Formula & Space group & Theory & Result \\
\hline
Y$_4$MgRu$_2$Cu & No. 166 & DFT-r2SCAN & interband ε2 (3 eV) 11; interband ε2 (5 eV) 8.0 \\
La$_4$GeSb$_2$Se & No. 10 & r2SCAN+rVV10 & interband ε2 (3 eV) 9.4; interband ε2 (5 eV) 9.8 \\
ScZnAl & Imma & DFT-r2SCAN & interband ε2 (0.5 eV) 61; interband ε2 (0.75 eV) 36; interband ε2 (1 eV) 24; interband ε2 (1.25 eV) 17; interband ε2 (1.5 eV) 21; interband ε2 (2 eV) 15 \\
CaPd$_4$Pt$_2$ & No. 139 & DFT-r2SCAN & interband ε2 (0.5 eV) 79; interband ε2 (0.75 eV) 34; interband ε2 (1 eV) 31; interband ε2 (1.25 eV) 25; interband ε2 (1.5 eV) 22; interband ε2 (2 eV) 15 \\
LaMgZn$_2$Al & No. 119 & DFT-r2SCAN & interband ε2 (3 eV) 11; interband ε2 (5 eV) 7.5 \\
ScHf3 & Imm2 & DFT-r2SCAN & interband ε2 (0.5 eV) 43; interband ε2 (0.75 eV) 41; interband ε2 (1 eV) 37; interband ε2 (1.25 eV) 26; interband ε2 (1.5 eV) 22; interband ε2 (2 eV) 21 \\
TiMo3Ga2C2 & P3m1 & DFT-r2SCAN & interband ε2 (3 eV) 17; interband ε2 (5 eV) 11 \\
La$_4$B$_4$Cl$_5$ & No. 12 & DFT-r2SCAN & interband ε2 (0.5 eV) 11; interband ε2 (0.75 eV) 2.8; interband ε2 (1 eV) 2.4; interband ε2 (1.25 eV) 1.9; interband ε2 (1.5 eV) 2.3; interband ε2 (2 eV) 2.7 \\
Pd7SnP2Te2 & I4/mmm & DFT-r2SCAN & interband ε2 (0.5 eV) 34; interband ε2 (0.75 eV) 38; interband ε2 (1 eV) 35; interband ε2 (1.25 eV) 36; interband ε2 (1.5 eV) 45; interband ε2 (2 eV) 23 \\
ScMg$_4$Rh$_5$ & No. 123 & DFT-r2SCAN & interband ε2 (3 eV) 8.2; interband ε2 (5 eV) 8.3 \\
MoNi2Rh & I-4m2 & DFT-r2SCAN & interband ε2 (0.5 eV) 47; interband ε2 (0.75 eV) 42; interband ε2 (1 eV) 50; interband ε2 (1.25 eV) 45; interband ε2 (1.5 eV) 48; interband ε2 (2 eV) 40 \\
ScHf$_4$Fe$_5$ & No. 123 & DFT-r2SCAN & interband ε2 (3 eV) 23; interband ε2 (5 eV) 12 \\
NbWMo$_2$ & No. 225 & DFT-r2SCAN & interband ε2 (0.5 eV) 48; interband ε2 (0.75 eV) 31; interband ε2 (1 eV) 33; interband ε2 (1.25 eV) 35; interband ε2 (1.5 eV) 34; interband ε2 (2 eV) 21 \\
CaYPd$_2$ & No. 225 & DFT-r2SCAN & interband ε2 (0.5 eV) 6.5; interband ε2 (0.75 eV) 11; interband ε2 (1 eV) 28; interband ε2 (1.25 eV) 23; interband ε2 (1.5 eV) 17; interband ε2 (2 eV) 6.8 \\
Ba2AuTe2F2 & P-4m2 & r2SCAN+rVV10 & interband ε2 (3 eV) 3.1; interband ε2 (5 eV) 7.1 \\
Hf$_4$CuC$_2$ & No. 63 & DFT-r2SCAN & interband ε2 (3 eV) 9.5; interband ε2 (5 eV) 8.0 \\
SrAlSi & No. 194 & DFT-r2SCAN & interband ε2 (0.5 eV) 2.7; interband ε2 (0.75 eV) 3.0; interband ε2 (1 eV) 17; interband ε2 (1.25 eV) 8.5; interband ε2 (1.5 eV) 5.7; interband ε2 (2 eV) 5.3 \\
Ti$_3$Ni$_4$P$_4$ & No. 71 & DFT-r2SCAN & interband ε2 (3 eV) 13; interband ε2 (5 eV) 8.7 \\
Y$_4$InN$_2$S & No. 187 & DFT-r2SCAN & interband ε2 (0.5 eV) 14; interband ε2 (0.75 eV) 14; interband ε2 (1 eV) 13; interband ε2 (1.25 eV) 16; interband ε2 (1.5 eV) 8.1; interband ε2 (2 eV) 7.7 \\
Ho$_5$In$_3$ & No. 193 & DFT-r2SCAN & interband ε2 (3 eV) 6.7; interband ε2 (5 eV) 9.8 \\
SrPt$_2$ZnGa & No. 119 & DFT-r2SCAN & interband ε2 (0.5 eV) 39; interband ε2 (0.75 eV) 36; interband ε2 (1 eV) 24; interband ε2 (1.25 eV) 22; interband ε2 (1.5 eV) 15; interband ε2 (2 eV) 12 \\
SrLaBi & I4/mmm & r2SCAN+rVV10 & interband ε2 (3 eV) 15; interband ε2 (5 eV) 8.1 \\
Au$_5$GaBi & No. 123 & DFT-r2SCAN & interband ε2 (0.5 eV) 95; interband ε2 (0.75 eV) 64; interband ε2 (1 eV) 58; interband ε2 (1.25 eV) 39; interband ε2 (1.5 eV) 27; interband ε2 (2 eV) 17 \\
TiMo$_2$Ge$_6$ & No. 21 & DFT-r2SCAN & interband ε2 (3 eV) 23; interband ε2 (5 eV) 20 \\
MoRh$_2$Cu & No. 59 & DFT-r2SCAN & interband ε2 (3 eV) 33; interband ε2 (5 eV) 8.4 \\
LaMgGa$_3$ & No. 119 & DFT-r2SCAN & interband ε2 (3 eV) 20; interband ε2 (5 eV) 6.8 \\
BaPd$_2$Sn$_5$ & No. 71 & DFT-r2SCAN & interband ε2 (0.5 eV) 82; interband ε2 (0.75 eV) 56; interband ε2 (1 eV) 44; interband ε2 (1.25 eV) 29; interband ε2 (1.5 eV) 26; interband ε2 (2 eV) 20 \\
Ta2RuPt & C2/m & DFT-r2SCAN & interband ε2 (3 eV) 18; interband ε2 (5 eV) 14 \\
Rh$_4$IrIn$_5$ & No. 123 & DFT-r2SCAN & interband ε2 (0.5 eV) 24; interband ε2 (0.75 eV) 17; interband ε2 (1 eV) 18; interband ε2 (1.25 eV) 18; interband ε2 (1.5 eV) 16; interband ε2 (2 eV) 14 \\
Ti$_3$ZnN & No. 221 & DFT-r2SCAN & interband ε2 (0.5 eV) 26; interband ε2 (0.75 eV) 27; interband ε2 (1 eV) 20; interband ε2 (1.25 eV) 18; interband ε2 (1.5 eV) 25; interband ε2 (2 eV) 23 \\
Pt$_6$CuZn$_{10}$ & No. 162 & DFT-r2SCAN & interband ε2 (0.5 eV) 153; interband ε2 (0.75 eV) 64; interband ε2 (1 eV) 46; interband ε2 (1.25 eV) 26; interband ε2 (1.5 eV) 16; interband ε2 (2 eV) 9.2 \\
Au$_2$InSn$_3$ & No. 72 & DFT-r2SCAN & interband ε2 (0.5 eV) 104; interband ε2 (0.75 eV) 78; interband ε2 (1 eV) 62; interband ε2 (1.25 eV) 49; interband ε2 (1.5 eV) 30; interband ε2 (2 eV) 18 \\